DFT (LDA) predicts that AgCuI2 (space group I4/mcm) has a density of states within about 0.2 eV of the Fermi level of 0.551 states/eV per atom.